First-principles data

According to DFT-HSE06, a Sr_Lu center in monoclinic fergusonite LuNbO4 (1/4 substitution) has a calculated width of the largest electronic gap close to EF of 4.941 eV, a calculated gap between the highest occupied and lowest unoccupied levels of 0.000 eV, a net magnetic moment of the simulation cell (spin only) of 1 μB and a largest on-site spin moment of 0.166 μB.